## monoclinic InAlPtBa in Cm
r²SCAN results
volume: 27 Å³ per atom

## orthorhombic In3AlAsSb3 in Pmm2
r2SCAN+D4 results
remark: doubtful: the gap is so narrow that the bands may be inverted
hole mass (harmonic mean over directions): 0.307 m_e

## FeIn2 in Fmmm
LDA results
remark: not the ground state
net magnetic moment: 0.0 μB per atom

## tetragonal MnZnP in P4/nmm
r²SCAN results
formation energy: -0.3 eV per atom

## tetragonal Mo5V2Ta in I4/mmm
PET-OMAD-S (machine-learned potential) results
formation energy: -0.1 eV per atom

## rhombohedral Pb5S4Te in R-3m, (11-20) plane strained biaxially by +1%
HSE06 results
calculated smallest direct gap: 0.939 eV
energy relative to the unstrained cell: 1.703 meV/atom
mean in-plane stress, positive in tension: 0.961 GPa

## tetragonal TaTiBa2O6 in P4/mmm, cell parameters taken from Ba2AlTaO6
LDA results
density of states within about 0.2 eV of the Fermi level: 0.205 states/eV per atom

## hexagonal PdScSi in P63/mmc
PBEsol results
lowest optical phonon at the zone centre (negative if imaginary): -69.10 cm⁻¹

## tetragonal InMgCa in P4/nmm, under 4 GPa
HSE06 results
density of states within about 0.2 eV of the Fermi level: 0.392 states/eV per atom

## tetragonal RuBaAs in P4/nmm
LDA+SOC results
density of states within about 0.2 eV of the Fermi level: 0.686 states/eV per atom

## CdMg3O4 in P-4m2
PBEsol results
volume: 13 Å³ per atom

## orthorhombic AgW5 in Cmmm
r²SCAN results
lattice constant a: 4.549 Å
lattice constant b: 9.334 Å
lattice constant c: 4.572 Å
density: 17.57 g/cm³
mean distance to the nearest neighbour: 2.720 Å
mean distance from Ag to its 14 nearest neighbours: 2.951 Å